compound; space group; system; method; remark; result
WMo3S8; Imm2; -; GFN1-xTB (tight binding); doubtful: it relaxed to a cell whose proportions differ from the given one's by over 8%; harmonic mean of the directional hole effective masses 0.943 m0
Li2Fe2PAs; P4mm; antiferromagnetic order between adjacent (110) planes; DFT-PBE; -; "mass density 4.580 g/cc; mean nearest-neighbour distance 2.392 Å"
Zr2Ti2Si3Ge; Pm; +0.75% shear strain between [100] and [001]; optB88-vdW; -; mean density of states in a window of roughly ±0.2 eV centred on E_F 0.282 states/eV per atom
Mn2PtPd; Pmmm; -; LDA (VWN); -; net magnetization 0.00 μ_B/atom
In3GaTe2Se2; -; two-dimensional (2D) nanosheet, uniaxially strained in-plane by -2%, normal to a shortest lattice vector; PET-OMAD-S (machine-learned potential); -; "total energy per atom referenced to zero strain 1.889 meV/atom; 2D uniaxial stress σ (positive in tension) -0.840 N/m"
CsSnClI2; Pmmm; -0.5% (001) biaxial strain; DFT-PBEsol; -; "total energy per atom referenced to zero strain 0.331 meV/atom; average in-plane stress (tensile positive) -0.202 GPa"
Mo4S3Se2Te3; Pm; +2% (001) biaxial strain; HSE06@PBE; -; calculated E_g^dir 1.376 eV
Si2CGe; I-42d; -; GFN1-xTB (tight binding); -; mean atomic volume 16.1 Å^3/atom